First-principles data

Formula & System & Functional & Remark & Result \\
\hline
amorphous SiO2 with 4.1 × 10¹⁴ F atoms/cm² & etch step (*O)2SiF2 + H2O(g) → (*O)SiF2(OH) + *OH (H2O breaking the Si-O back bond; once the site has reacted with 1 HF), Si site with initial bond lengths Si-F 1.56, 1.57 Å and Si-O 1.60, 1.60 Å, breaking the 1.60 Å bond, 1.45 nm² cell & r²SCAN+rVV10 & one edge is a state of the slab's back; one patch of a glass that a learned potential made; one site of one small amorphous model; the surface is metastable, as it has a lower form & computed gap of the thin slab with its surface states (before the step) 6.51 eV; computed gap of the thin slab with its surface states (at the transition state) 6.51 eV; computed gap of the thin slab with its surface states (with the products adsorbed) 6.39 eV \\
4H-SiC(0001), with one OH on each top Si atom & ordered monolayer of the silanetriol C4H12O3Si (O-H* + R-Si(OH)3 → O-Si(OH)2R* + H2O, R = butyl) & BEEF-vdW on rev-vdW-DF2 geometries & this kind of calculation missed its lab check; on the hexagonally stacked one of this polytype's two terraces; the silanes aren't cross-linked & packing density with the lowest energy per molecule (out of 3.49, 4.07 and 4.88) 3.49 molecules/nm² \\
fluorinated monoclinic HfO2(-111), with 18.3 F per nm² & one impact of a neutral 25 eV He atom, incident along the normal, on a line that passes 1.14 Å from F 1.0 Å above the top and 1.30 Å from Hf 0.5 Å below the top, slab at 0 K, at the moment of the greatest force on the projectile & PBEsol on r²SCAN geometries & not checked against measurements; one trajectory, not a mean & potential energy (relative to the slab at rest and the projectile far away) 16.03 eV \\
sapphire (Al2O3) & Si–Y defect pair (Si_{Al}–Y_{Al}), charge 0, spin 1/2, about C3 symmetry, nucleus: Al with 6 O at 1.77 to 2.11 Å, 2.91 Å from the atom with the most spin, mean of 3 alike & r²SCAN on HSE06 geometries & this charge is never the stable one; the isotropic part lacks core polarization & isotropic ²⁷Al hyperfine coupling a -3.82 MHz; axial ²⁷Al hyperfine coupling b (A∥ = a + 2b) 0.56 MHz \\
uncovered (0001) face of ruthenium & Ru atom (bonded to 5 C, and to 4 Ru of the surface) of intact adsorbed (benzene)(1,3-cyclohexadiene)ruthenium, θ = 0.99 nm⁻² & r²SCAN on r²SCAN+rVV10 geometries & partly dissociated, with a bond stretched by over 18% & Bader charge of Ru (ground state) 0.37 e; Bader charge of Ru (with the core hole, counting its charge) 0.03 e; adsorbate's gain of Bader electrons with the core hole (which overstates the charge transfer) 1.08 \\